Computed values

Calculations on a vacuum-separated Hf0.5Zr0.5O2 (010) slab containing 4 cation planes and constructed from the non-centrosymmetric orthorhombic structure (space group Pca2_1) (polar axis along c, alternating Hf and Zr planes, 2 H2O adsorbed per 27 Å² surface cell on each side) with r2SCAN+rVV10 (remark: not checked against measurements) yield a longitudinal surface stress along the 5.06 Å edge of the surface cell (negative if compressive) of -0.93 N/m, a surface stress component perpendicular to the 5.06 Å axis (positive in tension) of -1.39 N/m and a magnitude of the surface shear stress along the 5.06 Å cell edge of 0.19 N/m.